First-principles data

Compound	Symmetry	System	Theory	Remark	Result
Zr8N7 (zirconium nitride)	C2/m	(100) face, outermost layer half a layer of N, subsurface 4 Zr	DFT-r2SCAN	-	out-of-plane displacement of outer nitrogen atoms (positive away from the slab centre) -0.27 Å
Cu2GaAlTe4 (copper gallium aluminum telluride)	I-42m	(101) face, outermost layer half a layer of Ga, subsurface Te, from the bulk band edges	DFT-HSE06	-	electron affinity 4.34 eV
CdAlSbS	R3m	In on Cd's site	DFT-HSE06	further charges may be stable	ε(+/0) − Ev 1.02 eV; Ec − ε(+/0) 0.02 eV
SrSnO3 (strontium tin oxide)	Cmcm	N_{O} center, site (0, 0.37, 0.55), multiplicity 8, Wyckoff letter f	r²SCAN with HSE06 band edges	further charges may be stable	no. of unpaired e⁻ (charge 0) 1; no. of unpaired e⁻ (charge -1) 0.00
AlYGeO5	Pbam	neutral v_{O} center, O-rich environment, lattice site 4h, frac. coords 0.15 0.07 0.5	DFT-r2SCAN	-	unrelaxed formation energy E_f 5.81 eV; ΔM_tot 0.0 Bohr magnetons
KBiP2S7	P21/c	(110) surface, ending in S over S, from the bulk band edges	DFT-HSE06	-	electron affinity 3.38 eV
V4C3 (vanadium carbide)	Cmmm	(201) face, outermost layer V4C3, subsurface V4C3	DFT-r2SCAN	-	work function φ 4.25 eV
BaWO4	P21/c	Ta on W's site, site 4e at 0.01 0.16 0.42	DFT-HSE06	-	ε(2+/+) − Ev 0.88 eV; Ec − ε(2+/+) 4.25 eV; ε(+/−) − Ev 1.40 eV; Ec − ε(+/−) 3.73 eV
CaBiO3	P21/c	(10-1) surface, ending in O over O and O, from the bulk band edges	DFT-HSE06	-	VBM depth below vacuum 5.32 eV
GaIrS (gallium iridium sulfide)	Pmn21	(011) face, outermost layer S, subsurface Ir, from the bulk band edges	DFT-r2SCAN	-	VBM depth below vacuum 5.53 eV
Bi2Al4O9 (bismuth aluminum oxide)	Pbam	O_{i} center	r²SCAN with HSE06 band edges	further charges may be stable	ε(−/2−) − Ev 1.85 eV; Ec − ε(−/2−) 2.25 eV
CuGaSnS4 (copper gallium tin sulfide)	I-4	(110) face, outermost layer half a layer of GaS2, subsurface CuSnS2, from the bulk band edges	DFT-HSE06	-	electron affinity 4.47 eV